Calculations on the initial uptake of (cyclopentadienyl)indium after the inhibitor (dimethylamino)trimethylsilane (100 Pa; a layer with a one-molecule gap in each cell wherever it stays) on bare TiN(100) versus amorphous SiO2 with 4.1 OH per nm² (precursor at 10 Pa) with transition-state theory on optB88-vdW//r²SCAN+rVV10 (no better than guessing on published processes) (remark: r2SCAN+rVV10 missed its lab check on sticking probabilities; first steps on ideal surfaces, not a film's selectivity; one patch of a glass that a learned potential made; the limits are for a further step that takes 1 s or no time; the reference surface relaxed to a lower form; the slab has a lower form; this approach missed its lab check on selectivity; uptake on SiO2 may be too high; uptake on TiN(100) may be too low) yield a lower limit of the base-10 logarithm of the rate of uptake on TiN(100) relative to that on SiO2 at 150 °C of 0.7, a lower limit of the base-10 logarithm of the rate of uptake on TiN(100) relative to that on SiO2 at 250 °C of -1.9, an upper limit of the common logarithm of the ratio of the uptake rate on the (100) surface of TiN to that on SiO2 at 150 °C of 3.8 and an upper limit of the common logarithm of the ratio of the uptake rate on the (100) surface of TiN to that on SiO2 at 250 °C of 3.2.